First-principles data

ordered SnS1.5Te0.5 in Pmc21, freestanding sheet, 1 layer; r²SCAN+D3(BJ); cleavage energy E_cl: 0.27 J/m²
HfZrSiGeO8 in I-4m2; r²SCAN; Debye temperature from elastic constants: 605.9 K
Mo6W3Nb in P21/m, (010)-oriented surface, 8.9 Å film; HSE06; vacuum work function: 4.68 eV
W5V3 in P4/mmm, (110)-oriented surface, 8.7 Å film; PBEsol (remark: doubtful); N(E) within ~0.2 eV of E_F: 0.727 states/eV per atom
GaRhSr2 in R3m, (11-20)-oriented surface, 6.4 Å film; HSE06; N(E) within ~0.2 eV of E_F: 0.646 states/eV per atom
PdNbSi in Pnma, (010)-oriented surface, 9.4 Å film; r²SCAN; vacuum work function: 4.41 eV
AuIn2 in Fm-3m, Mo substituting for Au, 1 in 8; SOGGA; N(E) within ~0.4 eV of E_F: 0.408 states/eV per atom
Lu4ZrTi3O14 in R-3m; HSE06; photon energy at which the absorption coefficient reaches 10 μm⁻¹: 4.722 eV; reflectance at 589 nm: 14.11 %; real refractive index (589 nm): 2.203; extinction coefficient at 589 nm: 0.000; real refractive index (193 nm): 2.132; extinction coefficient at 193 nm: 0.822
SrCaTi2N4 in P4mm, neutral Sr interstitial, 32-atom cell; mBJ (remark: doubtful); net spin magnetization integrated over the cell: 0.202 μ_B; maximum local spin moment: 0.027 μ_B
Pd9HfMg2 in P4/mmm, neutral V_Pd (site 2 of 4), 48-atom cell, from the pure elements; PBEsol; E_f: 1.49 eV
HgCd3S2Te2 in P3m1, (11-20)-oriented surface, 8.7 Å film; PBEsol; valence band maximum below the vacuum level: 5.45 eV
Ga4Al3N5P2 in Cm, Hg substituting for Ga (site 3 of 4), 1 in 8; LDA (remark: doubtful: it includes the strain energy of another functional's geometry); substitutional energy: 3.19 eV